DFT results

DFT-r2SCAN predicts that BaPdSnSi2 [I4mm, No. 107] (shear strain of +1.5% between the [001] and [110] directions) has a density of states within about 0.2 eV of the Fermi level of 0.347 states/eV per atom, an energy relative to the unstrained cell of 0.758 meV/atom and a shear stress of 0.707 GPa.
DFT-r2SCAN predicts that BaSbAs [P3m1, No. 156] (remark: doubtful) has a mean Fermi velocity of 6.522 10⁵ m/s and a resistivity times mean free path, ρλ (along c) of 237.9 10⁻¹⁶ Ω m².
DFT-r2SCAN gives ordered Mg0.5Zn0.5O [P3m1, No. 156] ((0001) plane strained biaxially by -2%) a strain normal to the (0001) plane of 2.063 %.
DFT-r2SCAN predicts that BaSrFe2Rh2P4 [C222, No. 21] has a volume of 18.3 Å³ per atom.
r2SCAN+D3(BJ) predicts that IrSF [P3m1, No. 156] (at a pressure of 6 GPa) has a lowest optical phonon at the zone centre (negative if imaginary) of 279.8 cm⁻¹.
vdW-DF2 predicts that RhAl2In [I-4m2] has a formation energy of -0.12 eV per atom.
As measured, unstrained MgSe (zinc blende, F-43m) has a band gap of 4.05 eV (300 K). DFT-HSE06 predicts that NiAs-type magnesium selenide [P63/mmc, No. 194] ((0001) plane strained biaxially by +0.75%) has a computed band gap of 3.37 eV.
vdW-DF-cx gives HfTa2N [P4/nmm, No. 129] a formation energy of -1.03 eV per atom.